formula & symmetry & system & functional & IP [eV] \\
\hline
PbCdSSe & R3m & (11-20) surface, 4.2 Å film & HSE06 & 5.65 \\
Al3P2As & Imm2 & (100) surface, 5.9 Å film & PBEsol & 5.51 \\